- WVO4 (space group Pmma), no spin: RPBE (remark: doubtful: it includes the strain energy of another functional's geometry) energy relative to the ferromagnetically initialized configuration 271.9 meV per V atom